{"formula": "rutile SnO2", "sg": "P42/mnm", "case": "In on Sn's site, charge +1, spin 1, about C2v symmetry, nucleus: In with 6 O at 2.06 to 2.31 Å, part of the defect, 2.3 Å from the atom with the most spin", "xc": "r2SCAN on HSE06 geometries", "indium-115 quadrupole coupling constant eQV_zz/h [MHz]": 204, "spin density integrated over the atom's Voronoi cell [electrons]": -0.010}
{"formula": "cubic Si", "sg": "Fd-3m", "case": "interstitial beryllium atom at a 90° Shockley partial dislocation, Burgers vector 1/6⟨112⟩, line along ⟨110⟩, glide plane (111), core structure: glide set, with the double-period reconstruction, one defect per 15.4 Å of line", "xc": "dielectric-dependent r2SCAN hybrid on r2SCAN geometries", "remark": "the same calculation in r2SCAN missed its lab check", "segregation energy from the bulk (charge state +1) to the dislocation core (charge state 0), Fermi level at mid-gap, sign chosen so that positive means attraction [eV]": 0.63}
{"formula": "baddeleyite (ZrO2)", "case": "Cl_O–C_O, charge -2, spin 1/2, on the O site with 4 Zr at a mean 2.21 Å and the O site with 3 Zr at a mean 2.09 Å, about C1 symmetry, nucleus: O with 4 Zr at 2.15 to 2.28 Å, 3.75 Å from the atom with the most spin", "xc": "r2SCAN on HSE06 geometries", "remark": "in a test radical the isotropic part was over 25% off the all-electron value", "¹⁷O isotropic hyperfine coupling constant [MHz]": -2.58, "electron–nuclear dipolar coupling constant T for ¹⁷O (A∥ = A_iso + 2T) [MHz]": -2.50}
{"formula": "a-HfO2/a-InGa3Zn2O8 stack", "case": "O vacancy with added H (charge +3; 4.2 Å into the amorphous InGa3Zn2O8 from the interface; nearest its centre are H at 0.0 Å, O at 1.0 Å and Ga at 2.4 Å) in a stack", "xc": "PBEsol on HSE06 geometries", "remark": "atoms' shifts narrowly missed their lab check; one small model of the interface; includes a wider rearrangement of the stack; atoms move off their sites; the passivant doesn't stay bonded at the defect", "initial-state O 1s XPS shift produced by the defect at a single atomic site 1.0 Å from its center [eV]": 1.63, "initial-state Ga 2p XPS shift produced by the defect at a single atomic site 2.4 Å from its center [eV]": 0.94, "initial-state O 1s XPS shift produced by the defect at a single atomic site 2.4 Å from its center [eV]": 0.63, "initial-state Zn 2p XPS shift produced by the defect at a single atomic site 2.5 Å from its center [eV]": 0.60, "defect-induced O 1s core-level binding energy shift (initial-state approximation, single atom at 2.5 Å from the defect centre, lower-valued of 2 groups there) [eV]": 0.36, "defect-induced O 1s XPS binding energy shift in the initial-state approximation for the one atom of the higher-valued of 2 types located 2.5 Å from the center of the defect [eV]": 0.87}
{"formula": "α-cristobalite SiO2(101) surface with 4.9 single silanol groups per nm²", "case": "Fe atom (in C5H5FeO3; bonded to 3 C, and to 2 O of the surface) of the adsorbed product of the step O-Fe(C5H5)* + O3 → O-Fe(C5H5O3)* (earlier: FeCp2 binds at O-H and loses Cp as CpH), areal coverage of 0.61 per square nanometer", "xc": "r2SCAN+rVV10", "remark": "the product may have lower forms", "smallest bonded Fe–C distance [Å]": 1.95, "maximum Fe–C bond length [Å]": 2.04, "min. Fe-O bond length (to surface) [Å]": 1.88, "maximum bond length r_max(Fe–O_surf) [Å]": 2.18, "height above the topmost non-hydrogen atom of the adsorbate-free surface [Å]": 0.8}
{"formula": "Ru(cyclo-CCHCHCHCH)(C2H5)(CO)2* → Ru(C2H5)(CO)2* + cyclo-CCHCHCHCH* on Ru(10-11)", "xc": "harmonic transition-state theory on RPBE//rev-vdW-DF2", "log10 kb (s⁻¹ per site, unit coverages) at 300 °C": 8.2}
{"formula": "Si0.5Ge0.5(100) with OH and H coadsorbed at the Si and Ge sites, respectively, of every dimer, on alternate sides of the row", "case": "C atom (in C4F6; bonded to 2 C and F) of reacted hexafluorobutadiene (inserted into a surface Ge-Si bond), areal coverage of 0.82 per square nanometer", "xc": "r2SCAN ΔSCF on r2SCAN+rVV10 geometries", "remark": "not checked against measurements; one random arrangement of the alloy; other products may be lower; less sure, as electrons probably drifted into a level that the hole pulls down", "C 1s core-level shift (CLS) vs. C bonded to 2 C and F in gas-phase C4F6 [eV]": -2.07, "final-state (screening) part of the C 1s shift (relative to C bonded to 2 C and F in gaseous C4F6) [eV]": -1.74}
{"formula": "amorphous oxide of Ga and Zn in the atomic ratio 1:2", "case": "Ga atom (neighbours O at 1.85, 1.89, 2.04 and 2.12 Å; H at 1.68 Å; nearest metal Zn at 2.92 Å; 1.68 Å from the defect) at an O vacancy holding one H (charge 0; as H on metal; the missing O was bonded to 1 Ga and 3 Zn; nearest metals Ga at 2.0 Å, Zn at 2.0 Å, Zn at 2.5 Å, Zn at 2.5 Å and Zn at 2.8 Å)", "xc": "HSE06 on r2SCAN geometries", "remark": "a learned potential made the glass; this form is never the stable one in HSE06", "atomic s spin population ρs in the PAW sphere [electrons]": 0.002, "on-site p spin magnetisation within the PAW radius [electrons]": 0.004, "local d spin magnetization in the PAW sphere [electrons]": 0.001}
{"formula": "wurtzite GaN with Zn on 12.5% of the cation sites and Ge on 12.5% of the cation sites", "case": "stress-free, one quasi-random Ga36Zn6Ge6N48 cell, uniform polarization reversal through the layered hexagonal structure", "xc": "DFT (LDA)", "remark": "not checked against measurements", "polarisation switching barrier [meV per formula unit]": 443.2, "total energy change on polarization reversal with the dopant configuration frozen [meV per formula unit]": -0.5, "half of the polarisation reversal 2P_s along the c-axis [μC cm⁻²]": 136.7}
{"formula": "freestanding (100) film of cubic-phase CeO2 (fluorite, space group Fm-3m) with a thickness of 6 cation layers", "case": "29 Å² surface cell, each side modified by 1 × (−3 O, +2 N)", "xc": "one-shot HSE06 on r2SCAN+rVV10 orbitals and geometries", "remark": "not checked against measurements", "surface energy γ (mean of both faces, relative to the crystal and free NH3 and H2O at 0 K) [J/m2]": 4.08, "energy relative to the bulk cubic (fluorite, Fm-3m) phase and free NH3 and H2O at 0 K [meV per cation]": 1249.9, "reaction energy per 3 O replaced by 2 N in the bare film, consuming NH3 and releasing H2O (negative if favorable) [eV]": 4.724, "change in ionization potential relative to the bare film (from the bulk VBM, averaged over both surfaces) [eV]": -1.95}
{"formula": "amorphous 1:2:1 indium-gallium-zinc oxide", "case": "O atom (neighbours Ga at 1.81 Å (which has 4 O), In at 2.01 Å (5 O), Zn at 2.48 Å (5 O)), quenched sample no. 6, free of defects", "xc": "LAK ΔSCF on r2SCAN geometries", "remark": "not checked against measurements; a learned potential made the glass", "O 1s binding energy relative to the average for oxygen in the defect-free film [eV]": -0.61}
{"formula": "zinc-blende GaAs", "case": "Pt_Ga center, charge -2, spin 1/2, about Cs symmetry, nucleus: As with 1 Pt at 2.42 Å and 3 Ga at 2.43 to 2.44 Å, 2.42 Å from the atom with the most spin", "xc": "DD-PBE0 on HSE06 geometries", "spin density integrated over the atom's Voronoi cell [electrons]": 0.162}
{"formula": "α-Al2O3", "case": "Mg_Al–Ca_Al, charge -1, spin 1/2, about C1 symmetry, nucleus: Ca with 6 O at 2.08 to 2.33 Å, part of the defect, 2.12 Å from the atom with the most spin", "xc": "DD-PBE0 on HSE06 geometries", "CQ(⁴³Ca) [MHz]": -4.96, "spin density integrated over the atom's Voronoi cell [electrons]": 0.018}
{"formula": "fluorinated β-Ga2O3(010), with 11.6 F per nm²", "case": "ligand transfer F* + SiH2Cl2 → Cl* + SiH2FCl, which hands Cl to a top Ga atom (originally bonded to 3 F and 2 O), 1.37 nm² cell", "xc": "HSE06-D3(BJ)//r2SCAN+rVV10", "remark": "r2SCAN+rVV10 missed its lab check on barriers; a lower path may exist; a more strongly bound state lies off this path; the ligand ends on another atom; the surface is metastable, as it has a lower form", "effective barrier including desorption, defined as the largest rise from any state to a later state [eV]": 0.13}
{"formula": "free-standing (011) slab of polar orthorhombic (Pca21) HfO2 with 12 cation layers", "case": "bulk polarization along c, pristine surfaces", "xc": "r2SCAN+rVV10", "remark": "not checked against measurements; it may have no barrier to the lower form; only metastable", "distance between cation planes 1 and 2, counting from the positively polarised side [Å]": 1.332, "distance between cation planes 3 and 4, counting from the positively polarised side [Å]": 1.686}
{"formula": "zinc-blende InP", "sg": "F-43m", "case": "H_i–B_In, charge -1, atom: P with 1 B at 2.05 Å and 3 In at 2.57 to 2.60 Å, 2.0 Å from the defect", "xc": "HSE06 ΔSCF on r2SCAN geometries", "remark": "such values missed their lab check, which had only other elements; one k-point can split like atoms by about 0.3 eV", "change in phosphorus 2p binding energy from its perfect-crystal value [eV]": -0.02}
{"formula": "SnS-type monolayer of PbSnS2 (Sn and S above, Pb and S below)", "case": "after relaxation of an initially polar structure", "xc": "HSE06 on r2SCAN+rVV10 geometries", "remark": "not checked against measurements", "2D in-plane polarization Pin [pC/m]": 213, "electrostatic potential difference (top vacuum minus bottom vacuum) [V]": -0.864, "effective charge from the dipole moment per metal atom divided by its polar displacement [e]": 4.4}
{"formula": "fluorine-passivated Ge(100)-2×1 surface with one fluorine atom on each dimer atom", "case": "etch step (*Ge)2(*GeF)GeF + Br2(g) → (*Ge)2GeBrF + *GeBrF (Br2 breaking the Ge-Ge dimer bond), lateral cell size: 1.28 nm²", "xc": "r2SCAN+rVV10", "remark": "a state is metallic, and so sensitive to the k-mesh; its electronic state is in doubt", "difference in outward supercell dipole between the transition state and the starting surface (TS minus surface) [e Å]": 0.22}
{"formula": "Hf0.25Zr0.75O2 in the tetragonal P42/nmc structure with La replacing 12.5% of the cations, charge-balanced by vacancies on 3.12% of the O sites", "case": "zero stress, one Zr21Hf7La4O62 special quasirandom structure (SQS)", "xc": "DFT-HSE06", "remark": "not checked against measurements; the tetragonal cell is distorted, and is tetragonal only on average", "pseudocubic lattice parameter, shortest axis [Å]": 5.166, "intermediate pseudocubic lattice constant [Å]": 5.180, "longest pseudocubic lattice constant [Å]": 5.184}
{"formula": "amorphous In-Ga-Zn oxide (In:Ga:Zn = 3:1:1)", "case": "mean spectrum of 8 random O atoms, defect-free, quenched sample 8, 1 eV broadening, energy scale calibrated to ZnO's measured peak", "xc": "r2SCAN with half a core hole", "remark": "not checked against measurements; a learned potential made the glass", "maximum cross-section σ_max of the 1st of 2 O K-edge absorption peaks [Mb]": 0.92, "maximum cross-section σ_max of O K-edge absorption peak 2 of 2 [Mb]": 0.91}
{"formula": "the gas-phase oxidative addition Pt(CH3)2(cod) + N2H4 → Pt(CH3)2(NH2)2(cod)", "case": "cod: 1,5-cyclooctadiene", "xc": "r2SCAN-D4//ωB97X-D3(BJ)", "remark": "the same calculation in ωB97M-V missed its lab check on activation energies; spin-contaminated", "enthalpy of activation at 298 K (singlet pathway, from separated reactants) [kJ/mol]": 228.2}
{"formula": "atomic H adsorbed on Ni/Si-terminated NiSi(111) precovered with 2.6 H per nm²", "case": "periodic surface cell of 1.16 square nanometres", "xc": "optB88-vdW//rev-vdW-DF2", "remark": "the same calculation in rev-vdW-DF2 missed its lab check on clean surfaces", "E_f [reference species: H2(g)] [eV]": -0.23, "shift in adsorption energy vs. the clean surface (positive if weaker) [eV]": 0.39}
{"formula": "bcc W Σ9 (114)[1-10] symmetrical tilt grain boundary containing Ni", "case": "1.17 solute atoms/nm²", "xc": "RPBE", "remark": "the same calculation in r2SCAN missed its lab check", "lowest segregation energy E_seg,min with respect to the most stable solute site in bulk W (negative if bound) [eV]": -1.44}
{"formula": "gaseous W(CO)5(PMe3)", "case": "name: pentacarbonyl(trimethylphosphine)tungsten", "xc": "B2GP-PLYP-D3(BJ)//ωB97X-D3(BJ)", "remark": "not checked against measurements", "vertical ionization energy [eV]": 7.74, "ionization energy (adiabatic) [eV]": 7.62}
{"formula": "reaction Ni(dmap)* → Ni* + dmap* on Ni(111)", "case": "dmap: 1-dimethylamino-2-propoxide", "xc": "harmonic transition-state theory on optB88-vdW//rev-vdW-DF2", "remark": "the same calculation in rev-vdW-DF2 missed its lab check on barriers; no saddle, as the path falls straight to the products", "log10(kf/s⁻¹) at 200 °C": 5.9, "log10(kf/s⁻¹) at 300 °C": 6.9, "log10(kf/s⁻¹) at 400 °C": 7.6, "log10 kb (s⁻¹ per site, unit coverages) at 300 °C": 10.2}
{"formula": "amorphous oxide of In and Zn in the atomic ratio 5:1", "case": "O atom (neighbours In at 2.17 Å (which has 6 O), In at 2.19 Å (5 O), In at 2.25 Å (5 O), In at 2.41 Å (6 O); 1.79 Å from the defect) at an O vacancy (charge +2; the missing O was bonded to 4 In; nearest metals In at 2.1 Å, In at 2.2 Å, In at 2.3 Å, In at 2.3 Å and In at 3.4 Å), 1 eV line broadening, absolute energy scale set by the measured peak of ZnO", "xc": "r2SCAN with a full core hole", "remark": "such values missed their lab check; a learned potential made the glass; includes a lasting rearrangement of the glass", "O K-edge absorption onset at a cross section of 0.25 Mb [eV]": 531.32, "normalized first moment of the O K-edge XAS spectrum over 528–548 eV [eV]": 537.69, "O K-edge XAS peak position (1st of 2 peaks) [eV]": 533.0, "energy of the 2nd of 2 maxima in the oxygen K-edge X-ray absorption spectrum [eV]": 537.1}
{"formula": "the gas-phase protolysis Pt(MeCp)(CH3)2(NH2) + NH3 → Pt(MeCp)(CH3)(NH2)2 + CH4", "xc": "PW6B95-D3(BJ)//ωB97X-D3(BJ)", "remark": "the same calculation in ωB97M-V missed its lab check on transition metals' reaction enthalpies", "ΔH of reaction at 298 K [kJ/mol]": 26.4}
{"formula": "an In dangling bond (backed by two P and one O) with added OH near the interface of HfO2 on In-terminated InP(001)", "case": "1.0 Å into the InP from interface 2, the lower cation-terminated (001) face of InP against HfO2", "xc": "DFT-r2SCAN", "remark": "one site in one model; the site was built around H, so may be tight; a lower structure may be missing; the passivant also bonds to other atoms; its depth differs with its charge; not checked against measurements", "Eb(OH) relative to the isolated OH radical, Eb > 0 if bound, EF = EV of InP [eV]": 2.33, "ΔEb (positive if bound) vs. free •OH, EF = (E_VBM + E_CBM)/2 of InP [eV]": 2.83, "Eb(OH) relative to the isolated OH radical, Eb > 0 if bound, EF = EC of InP [eV]": 3.33}
{"formula": "amorphous oxide of In and Ga in the atomic ratio 2:1", "case": "In atom (bonded to 6 O; 2.55 Å from the defect) at interstitial H (charge +1; as a hydroxyl; nearest metals In at 2.5 Å, In at 2.6 Å, In at 2.8 Å, Ga at 2.8 Å and In at 3.1 Å)", "xc": "LAK on r2SCAN geometries", "remark": "such values missed their lab check, which had only other elements; a learned potential made the glass", "¹¹⁵In NMR quadrupolar coupling parameter C_Q [MHz]": 110}
{"formula": "3C-SiC", "sg": "F-43m", "case": "P on Si's site next to a vacancy of C, 3C polytype, charge +2, spin 1/2, about C3v symmetry", "xc": "r2SCAN on HSE06 geometries", "net unpaired spin on all carbon atoms combined [electrons]": 0.33, "net unpaired spin on all phosphorus atoms combined [electrons]": 0.33, "net unpaired spin on all silicon atoms combined [electrons]": 0.34}
{"formula": "reaction CuI* → Cu* + I* on Al-terminated θ-CuAl2(001) precovered with 15.7 Al per nm²", "case": "periodic surface cell of 1.46 square nanometres", "xc": "harmonic transition-state theory on RPBE//rev-vdW-DF2", "remark": "the surface itself rearranges", "log₁₀ of the surface reaction probability per collision from the gas phase at 300 °C": 0.0}
{"formula": "V_Si near the SiO2/Si0.75Ge0.25(001) interface (Si0.75Ge0.25 pseudomorphic to Si)", "case": "Si0.75Ge0.25 side of interface 1, d = 2.2 Å, NN = 1 Ge + 3 Si", "xc": "HISS", "remark": "one site in one model; includes a wider rearrangement of the stack; the carrier is trapped on other atoms nearby; its rebonding leaves an atom further out short of a bond; not converged with the cell's size; the same calculation in HSE06 missed its lab check", "thermodynamic charge-state transition energy (0/-1) from the valence band top of Si0.75Ge0.25 [eV]": 1.02}